Calculated properties

compound  symmetry  system  method  result  experimental value
Cd3S2Cl2  I213  -  HSE  calculated minimum direct band gap 3.42 eV; calculated SOC-corrected band gap 3.37 eV  -
Li3MgScZrN4  Cm  neutral N monovacancy, under nitrogen-rich conditions  r²SCAN  formation enthalpy 4.21 eV  -
BaCuP  Pnma  -  r²SCAN  clamped-ion permittivity ε_∞ computed with the r2SCAN functional 7.99  -
PbZrO4  P2/c  -  r²SCAN  calculated density 7.64 g/cm^3; formation energy with respect to competing phases 35 meV/atom; crystal binding energy relative to isolated atoms 5.63 eV per atom  -
Ca2AlNbO6  R3  (2-1-13) surface  r²SCAN  E_surf 1.07 J/m^2  -
ErGa  Cmcm  -  r²SCAN  ⟨γ⟩_Wulff 1.14 J/m^2; percentage of total facet area from the dominant form in the equilibrium morphology 54 %; Wulff shape flatness 1.23; elongation of the equilibrium crystal shape 1.07; particle sphericity from the Wulff construction 0.88; formation energy E_f of 5 nm NPs -0.523 eV per atom  -
alacranite (As8S9)  P2/c  -  DD-RSH-CAM with spin-orbit coupling  calculated E_gap 2.81 eV  -
TlZn2IrSe4  P-3m1  -  HSE  cell volume per atom 23.1 Å³ per atom  -
RhIr6  R-3  -  r²SCAN  E_f -0.01 eV per atom  -
NaTl2SbTe3  P213  -  r²SCAN+rVV10  E_f -0.44 eV per atom  -
Cu2AlBSe4  I-4  -  HSE  E_f -0.51 eV per atom  -
CaNiAs  Pnma  -  r²SCAN  calculated density 5.47 g/cm^3; formation energy with respect to competing phases 63 meV/atom; crystal binding energy relative to isolated atoms 4.05 eV per atom; density of states at the Fermi energy 0.57 per eV per atom  -
Zn(OH)F  Pnma  -  r²SCAN  calculated E_gap 3.64 eV  Zn(OH)F (Pna21): optical gap = 3.6 eV (298 K, direct transition assumed in Tauc analysis, UV-Vis Tauc plot)
AgHf3S6  P-31m  -  r²SCAN+rVV10  magnetic moment per atom 0.00 μ_B/atom  -
Ga3Ge2As3  I213  -  r²SCAN+rVV10  modulus of rigidity (G) 47 GPa; Young's modulus 115 GPa  -
Co21Zn2C6  Fm-3m  -  GGA-PBEsol  cell volume per atom 9.2 Å³ per atom  -
AgBi2O6  C2/m  -  r²SCAN  calculated density 8.15 g/cm^3; formation energy with respect to competing phases 157 meV/atom; crystal binding energy relative to isolated atoms 3.33 eV per atom  -
RbCoSe2(130)  C2/c  -  r²SCAN+rVV10  E_surf 0.28 J/m^2  -
ordered LaGa0.5Al0.5O3  R-3  -  evGW0 from r²SCAN  evGW0 direct band gap 7.41 eV  -
CrSi2-type HfSn2(11-21)  -  -  r²SCAN  E_surf 1.11 J/m^2  -
WRe2I9  P21/m  -  r²SCAN+rVV10  bulk modulus K 16 GPa  -
Ta9Au2  I4/mmm  (001) surface  r²SCAN  WF 4.86 eV  -
VTc2Sb  Fm-3m  -  r²SCAN+rVV10  bulk modulus K 252 GPa  -
tungsten aluminum boride MAB phase(010)  -  -  the study of adsorption in HSE06 (starting from r²SCAN's structures)  HSE06 adsorption energy of H -0.92 eV; E_ads of CO (HSE06) -2.26 eV; ΔE_ads(H) − ΔE_ads(CO) (HSE06) 1.34 eV  -